DFT results

P-3m1 HfSe2(0001) covered by I4/mmm Sr2ZnN2(001); r2SCAN+rVV10; work of interfacial separation 0.79 J/m²; shortest nearest-neighbor distance across the interface 3.13 Å; interface dipole (ID) -3.32 eV
P2/c ZnWO4(110) covered by Pnma Ni2Si(001); r2SCAN+rVV10 (remark: this method failed a lab check: work of separation); work of interfacial separation 1.47 J/m²
Pnma LaYO3(110) on R-3m Ba3Nb2O8(0001); r2SCAN+rVV10; work of interfacial separation 1.34 J/m²; shortest nearest-neighbor distance across the interface 2.49 Å; interface dipole (ID) 1.68 eV
Ru(0001) on Li-ended LiAlO2(101) (γ-LiAlO2 structure); r2SCAN+rVV10 (remark: this method failed a lab check: a work of adhesion's change between two substrates); work of separation (WoS) 0.86 J/m²; work of adhesion (limited to the metal's work of cohesion) 0.86 J/m²; θc 137 degrees